Simulation summary

1. trigonal Ba2SrFe3O9 (space group P-3m1), +0.75% shear deformation between [11-20] and [1-100]: DFT-HSE06 calculated band gap 0.00 eV
2. cubic LiVPtZn (space group F-43m): DFT-r2SCAN calculated band gap 0.26 eV
3. trigonal NbMoSe4 (space group P-3m1), under uniaxial strain of -0.75% in the [11-20] direction: r2SCAN+D3(BJ) calculated band gap 0.00 eV
4. tetragonal MnPd (space group P4/mmm), at 3 GPa: DFT-HSE06 (remark: not the ground state) calculated band gap 0.00 eV
5. monoclinic Ti5Co2 (space group C2/c), at 15 GPa: DFT-HSE06 calculated band gap 0.00 eV
6. HfS2 (space group P42/nmc): DFT-HSE06 calculated band gap 1.48 eV; vs experiment: HfS2 (P-3m1): band gap = 1.96 eV
7. rhombohedral Ti4Cr3C2N5 (space group R3m): rMS-RPBEl calculated band gap 0.00 eV
8. monoclinic LiTlBr2Cl2 (space group Cm): B1WC calculated band gap 2.61 eV
9. monoclinic Na2LiCa6N3Se3 (space group C2/m): PBEsol+D3 calculated band gap 0.80 eV
10. triclinic Y2Ag2MgGa2 (space group P-1), P-1-ordered: HSE03+SOC calculated band gap 0.00 eV
11. orthorhombic Zn8Se5STe2 (space group F222): DFT-PBEsol calculated band gap 0.00 eV
12. SnCdSeTe (space group R3m), on the lattice of SnGeSeTe: DFT-HSE06 calculated band gap 0.00 eV
13. La2PdPtIn2N2 (space group P21/m): SCAN+rVV10 calculated band gap 0.00 eV
14. SrZrTeO6 (space group P312), at 9 GPa: DD-r2SCANH calculated band gap 6.10 eV
15. tetragonal Ca2ScTaO6 (space group P4/mmm), fixed Sr2ScTaO6 cell: mBJ calculated band gap 3.27 eV
16. rhombohedral Ta2Nb3Ti2 (space group R-3m): OFR2 calculated band gap 0.00 eV
17. tetragonal NbGeO4 (space group I-4), fixed VGeO4 cell: optB86b-vdW calculated band gap 0.00 eV
18. tetragonal Zn2OSe (space group P4/nmm): HSE03 calculated band gap 1.03 eV
19. cubic Sr3MgO4 (space group Pm-3m): evGW@r2SCAN calculated band gap 4.66 eV
20. monoclinic CrPTe3 (space group C2/m): DFT (LDA) calculated band gap 0.00 eV
21. monoclinic TaTi2S2Se4 (space group Cm), (001) biaxial strain, ε = -1%: HSEsol calculated band gap 0.00 eV
22. monoclinic PtPd3Ni4 (space group Cm), spin polarization neglected: DFT-PBEsol calculated band gap 0.00 eV
23. CaAl2As2 (space group R-3m), +5.4% shear strain between [1-100] and [11-20]: DFT-PBEsol calculated band gap 0.00 eV
24. monoclinic Ga6PAs5 (space group C2): DD-RSH-CAM calculated band gap 1.57 eV
25. orthorhombic PbSnHgTe3 (space group Imm2): DFT-HSE06 calculated band gap 0.00 eV
26. monoclinic Mg2MnIBr5 (space group Cm), alternating spin-up and spin-down (010) planes: DFT-HSE06 calculated band gap 4.55 eV
27. monoclinic CuHg2GaSe3S (space group Cm), Cm ordering, 50% unlike pairs: DFT-HSE06 calculated band gap 0.50 eV
28. Tc3Si2Te6 (space group P-31c): DFT-PBEsol (remark: doubtful: a missing or small moment may come from starting with too little spin, or none) calculated band gap 0.00 eV
29. orthorhombic ordered Mg0.5Zn0.5S (space group Pmc2_1): TASK calculated band gap 4.52 eV
30. monoclinic Ga3PAs2 (space group C2/m), C2/m ordering, 56% unlike pairs: optB88-vdW calculated band gap 0.00 eV
31. orthorhombic antimony(III) selenide (space group Pnma), +4.5% shear deformation between [001] and [010]: DD-RSH-CAM calculated band gap 1.31 eV; vs experiment: unstrained Sb2Se3 (orthorhombic, Pnma): band gap = 1.2 eV (0 K, approximate)
32. tetragonal cesium lead tribromide, (001) biaxial strain, ε = +2.4%: DFT-HSE06 calculated band gap 2.65 eV